{"formula": "ordered Ge0.5Si0.5O2(110) slab", "sg": "C222_1", "case": "10.2 Å thin film", "xc": "GGA-PBE", "mean nearest-neighbour (NN) spacing [Å]": 1.668, "z_max − z_min of the slab's atomic positions [Å]": 6.893, "shortest interatomic contact [Å]": 1.631}
{"formula": "FeB-type titanium monosilicide(001) slab", "case": "9.9 Å thin film", "xc": "WC", "remark": "doubtful: it includes the strain energy of another functional's geometry", "specific surface energy [J m⁻²]": 2.7}
{"formula": "Ti2C (dititanium carbide)", "sg": "I4_1/amd", "xc": "GGA-PBE", "DOS near EF (about ±0.4 eV) [states/eV per atom]": 0.526}
{"formula": "SiGe2N4(010) slab", "sg": "P2_1/m", "case": "6.0 Å thin film", "xc": "optB88-vdW", "VBM depth below vacuum [eV]": 6.4}
{"formula": "ReMoO6", "sg": "P4mm", "case": "substitutional vanadium impurity at the Mo site, 1 out of 4", "xc": "r²SCAN", "DOS near EF (about ±0.4 eV) [states/eV per atom]": 0.162}
{"formula": "SrCuP", "sg": "P6_3/mmc", "case": "substitutional Te impurity at the P site (TeP), 1 out of 8", "xc": "PW91", "remark": "doubtful", "DOS near EF (about ±0.4 eV) [states/eV per atom]": 0.216}
{"formula": "CaF2-type nickel disilicide", "xc": "rSCAN", "DOS near EF (about ±0.4 eV) [states/eV per atom]": 0.273}
{"formula": "chalcopyrite AgGaSe2", "sg": "I-42d", "measured": "band gap = 1.83 eV (direct)", "xc": "r2SCAN0", "computed bandgap energy [eV]": 2.1}
{"formula": "Cu3Sn", "sg": "P63/mmc", "case": "(0001) surface, 4.3 Å film", "xc": "r²SCAN", "specific surface energy [J m⁻²]": 1.0}
{"formula": "Zr2CN", "sg": "R-3m", "xc": "optB88-vdW", "DOS near EF (about ±0.2 eV) [states/eV per atom]": 0.257, "average Fermi velocity [10⁵ m/s]": 8.063}
{"formula": "Mg2SiGeAs4", "sg": "I-4", "xc": "LDA", "enthalpy of formation [eV per atom]": -0.3}
{"formula": "HfTiN", "sg": "Pmn2_1", "xc": "SevenNet-l3i5 (machine-learned potential)", "compression modulus [GPa]": 187}